Computed values

RPBE predicts that Pb substituting for Cu at the Σ9 (221)[1-10] symmetric tilt grain boundary in fcc Cu (one Pb atom per 0.39 nm² of boundary, pulled along its normal at 0 K with the lateral lattice held, 80-site bicrystal 5.1 Å across at its narrowest with boundaries 12 Å apart, strain counted from the clean bicrystal's length, tension positive) has a normal component of stress at 13.5% extension of 7.8 GPa and a normal component of stress at 15% extension of 6.9 GPa.
DFT-PBEsol predicts that the (103)[010] symmetric tilt grain boundary in C11b MoSi2 (pulled along its normal at 0 K with the lateral lattice held, 36-site bicrystal 3.2 Å across at its narrowest with boundaries 12 Å apart, 450 eV cutoff, strain counted from the clean bicrystal's length, tension positive) has a normal component of stress at 14.25% extension of 34.3 GPa.
DFT-r2SCAN predicts that the Σ7 (21-30)[0001] symmetric tilt grain boundary in hcp Ru (pulled along its normal at 0 K with the lateral lattice held, 54-site bicrystal 4.3 Å across at its narrowest with boundaries 12 Å apart, 450 eV cutoff, strain counted from the clean bicrystal's length, tension positive) has a normal component of stress at 0% extension of 0.3 GPa, a normal component of stress at 3% extension of 12.9 GPa, a normal component of stress at 6% extension of 21.9 GPa, a normal component of stress at 9% extension of 28.3 GPa, a normal component of stress at 12% extension of 30.6 GPa and a normal component of stress at 12.75% extension of 30.7 GPa.